| Compound | Symmetry | Functional | Result |
|---|---|---|---|
| Ba2Cu2Se3 | C2, #5 | DFT-r2SCAN | magnetic moment per atom 0.00 μB/atom |
| O3OsTl | R-3, #148 | DFT-r2SCAN | bulk modulus B 32 GPa |